Task: estimate the PBE result for AlBN2 (P-4m2, #115) (remark: doubtful).
Answer: directionally averaged hole effective mass (harmonic mean) 0.724 m_0

Task: estimate the r2SCAN result for CaCd2P2 (P-3m1) (at 1.5 GPa).
Answer: directionally averaged hole effective mass (harmonic mean) 0.213 m_0

Q: What does PBE give for yttrium titanium niobium oxide (YTi2NbO8) (I-4, #82) (remark: doubtful)?
A: The directionally averaged hole effective mass (harmonic mean) is 1.961 m_0.

Q: What does LDA give for cubic boron arsenide (F-43m, #216) (+1.12% shear strain between [110] and [001])?
A: The directionally averaged hole effective mass (harmonic mean) is 0.234 m_0, the strain energy Es is 0.813 meV/atom and the stress in shear is 1.730 GPa.

Q: What does r2SCAN give for Ta3NbN4O4 (Cm) (-3% biaxial strain in the (100) plane) (remark: doubtful)?
A: The directionally averaged hole effective mass (harmonic mean) is 1.172 m_0 and the strain energy Es is 27.21 meV/atom.

Task: estimate the LDA+U result for MgHfO3 (P4mm) (remark: doubtful).
Answer: directionally averaged hole effective mass (harmonic mean) 1.742 m_0

Q: What does PBEsol give for SnGeSiN4 (Pm, #6) (+0.5% uniaxial strain along [100]) (remark: doubtful)?
A: The directionally averaged hole effective mass (harmonic mean) is 2.835 m_0.

Q: What does PBEsol+U give for a freestanding sheet of PbMnCl2I2 (remark: doubtful)?
A: The directionally averaged hole effective mass (harmonic mean) is 0.994 m_0.

Q: What does PBEsol give for ordered Sc0.5Ga0.375Al0.125N (P3m1, #156)?
A: The directionally averaged hole effective mass (harmonic mean) is 3.477 m_0.

Q: What does LDA (VWN) give for sodium calcium antimonide (NaCaSb) (P4/nmm, #129)?
A: The directionally averaged hole effective mass (harmonic mean) is 1.813 m_0.

Task: estimate the r2SCAN+D3(BJ)-ATM result for TiSiC2 (R3m) (+1.6% uniaxial strain along [0001], other dimensions held) (remark: doubtful).
Answer: directionally averaged hole effective mass (harmonic mean) 1.395 m_0

Task: estimate the SCAN result for β-NaS (P63/mmc) (+1.5% biaxial strain in the (11-20) plane) (remark: doubtful).
Answer: directionally averaged hole effective mass (harmonic mean) 1.033 m_0

Q: What does r2SCAN give for KSrHfBiO6 (F-43m) (+1.5% biaxial strain in the (001) plane) (remark: doubtful)?
A: The directionally averaged hole effective mass (harmonic mean) is 1.357 m_0.

Task: estimate the optB88-vdW result for a freestanding sheet of ordered Hf0.5Zr0.5S2 (+3% uniaxial strain in its plane, at right angles to a shortest lattice vector).
Answer: directionally averaged hole effective mass (harmonic mean) 0.256 m_0, strain energy Es 8.444 meV/atom and in-plane uniaxial stress (+ tensile, − compressive) 2.317 N/m

Task: estimate the PBEsol result for ordered Al2BiAs0.5Sb0.5 (P-42m, #111).
Answer: directionally averaged hole effective mass (harmonic mean) 0.066 m_0, G_VRH 27.38 GPa, Hill-averaged Young's modulus 69.80 GPa, single-crystal elastic constant C11 76.68 GPa and single-crystal elastic constant C12 39.50 GPa

Task: estimate the PBE result for lithium cobalt tantalum oxide (Li2Co3TaO8) (R-3m, #166) (-1% uniaxial strain along [0001]).
Answer: directionally averaged hole effective mass (harmonic mean) 2.678 m_0

Task: estimate the LDA result for 8H-silicon carbide (-4.5% uniaxial strain along [0001]).
Answer: directionally averaged hole effective mass (harmonic mean) 0.551 m_0, strain energy Es 37.32 meV/atom and uniaxial stress σ (positive in tension) -26.50 GPa
When unstrained SiC (4H, P63mc) is measured, the hole mass is 1 m_e (300 K).

Q: What does LDA give for indium aluminum zinc oxide (InAlZnO4) (R3m, #160) (+2% biaxial strain in the (0001) plane, other dimensions held) (remark: doubtful)?
A: The directionally averaged hole effective mass (harmonic mean) is 2.078 m_0.

Task: estimate the PBE result for ordered Ge0.5Si0.5O2 (C2/m, #12) (at 3 GPa).
Answer: directionally averaged hole effective mass (harmonic mean) 1.264 m_0

Q: What does PBEsol give for ScGaAl2O6 (R3) (+1.5% uniaxial strain along [0001]) (remark: doubtful)?
A: The directionally averaged hole effective mass (harmonic mean) is 3.759 m_0.

Q: What does SCAN give for GeSi3O8 (Pmmm) (-1% uniaxial strain along [001])?
A: The directionally averaged hole effective mass (harmonic mean) is 1.264 m_0.

Q: What does r2SCAN give for galena (lead sulphide) (+2.4% uniaxial strain along [001])?
A: The directionally averaged hole effective mass (harmonic mean) is 0.151 m_0, the strain energy Es is 5.606 meV/atom and the uniaxial stress σ (positive in tension) is 2.795 GPa.
As measured, unstrained PbS (Fm-3m) has a hole mass of 0.1 m_e (approximate).

Task: estimate the PBE result for CDP (P21/m, #11) (-0.75% biaxial strain in the (001) plane) (remark: doubtful).
Answer: directionally averaged hole effective mass (harmonic mean) 5.668 m_0

Q: What does PBEsol give for ordered In0.5Al1.5O3 (R3, #146) (-0.75% biaxial strain in the (10-10) plane) (remark: doubtful)?
A: The directionally averaged hole effective mass (harmonic mean) is 1.958 m_0.

Task: estimate the GLLB-SC result for hafnium tin sulfide (HfSn4S10) (P-3m1, #164).
Answer: directionally averaged hole effective mass (harmonic mean) 1.228 m_0

Task: estimate the PBE+D3(BJ) result for Bi3InSe3Te3 (R3m, #160) (remark: doubtful: the gap is so narrow that the bands may be inverted).
Answer: directionally averaged hole effective mass (harmonic mean) 0.271 m_0

Q: What does LDA give for α-cristobalite silicon dioxide (at 7.5 GPa)?
A: The directionally averaged hole effective mass (harmonic mean) is 1.701 m_0.

Q: What does r2SCAN+D3(BJ) give for ScB7N8 (Cm, #8) (remark: doubtful)?
A: The directionally averaged hole effective mass (harmonic mean) is 1.516 m_0.

Task: estimate the revPBE result for h-boron nitride (remark: doubtful).
Answer: directionally averaged hole effective mass (harmonic mean) 0.919 m_0

Task: estimate the r2SCAN result for CdZnSSe (P3m1) (+0.75% biaxial strain in the (0001) plane).
Answer: directionally averaged hole effective mass (harmonic mean) 0.392 m_0, strain energy Es 0.735 meV/atom and half-trace of the in-plane stress tensor (compression negative) 0.788 GPa

Task: estimate the LDA+U result for copper iron zirconium oxide (CuFeZr2O6) (R3, #146) (remark: doubtful).
Answer: directionally averaged hole effective mass (harmonic mean) 2.472 m_0

Task: estimate the LDA result for In2Ga2P3As (Pmm2) (+2% uniaxial strain along [100], other dimensions held).
Answer: directionally averaged hole effective mass (harmonic mean) 0.094 m_0, strain energy Es 3.766 meV/atom and uniaxial stress σ (positive in tension) 2.594 GPa